* wurtzite AlN with Lu on 4.17% of the cation sites, stress-free, one quasi-random Al46Lu2N48 cell: DFT-r2SCAN (remark: the same calculation in HSE06 missed its lab check) calculated band-gap energy (counting any defect levels) 4.74 eV
* polar o-ZrO₂ with 3.12% of the cations replaced by Be and 1.56% of the O sites left vacant as compensation, (111) film at +2% biaxial strain, one quasi-random Zr31BeO63 cell: DFT (LDA) (remark: not checked against measurements) calculated band-gap energy (counting any defect levels) 3.67 eV
* perovskite SrHfO3 with 1 Hf for Sr and 1 Sr vacancy in 8 formula units, lowest arrangement found, stress-free, space group Pmm2: HSE06 on r2SCAN+rVV10 geometries (remark: not checked against measurements) calculated band-gap energy 5.72 eV
* polar o-ZrO₂ with 9.38% of the cations replaced by Be and 4.69% of the O sites left vacant as compensation, stress-free, one quasi-random Zr29Be3O61 cell: DFT-HSE06 (remark: not checked against measurements; a more distorted form of the stress-free polar phase is lower) calculated band-gap energy (counting any defect levels) 5.34 eV